Computed values

At the r²SCAN+rVV10 level, Hf0.5Zr0.5O2 with the monoclinic P21/c structure, Er acceptors on 6.25% of the cation sublattice, O-site vacancies (1.56%) providing charge compensation (+2% biaxial strain relative to the polar phase's (111) plane, lowest-energy orientation for this phase, one Hf15Zr15Er2O63 SQS cell) shows an ECN of Er of 6.8, a d_mean(Er), bond length of 2.256 Å, an ECN of Hf of 6.6, a d_mean(Hf), bond length of 2.121 Å, an ECN of Zr of 6.6 and a d_mean(Zr), bond length of 2.135 Å.
According to r²SCAN+rVV10, t-HfO2:Er (P42/nmc) with 6.25% Er on the cation sublattice and 1.56% charge-compensating V_O on the O sublattice (-2% biaxial strain relative to the polar phase's (111) plane, lowest-energy orientation for this phase, one Hf30Er2O63 SQS cell) (remark: the tetragonal cell is distorted, and is tetragonal only on average) has an ECN of Er of 7.6, a d_mean(Er), bond length of 2.304 Å, an ECN of Hf of 6.5, a d_mean(Hf), bond length of 2.125 Å, an ECN of O of 3.3 and a d_mean(O), bond length of 2.135 Å.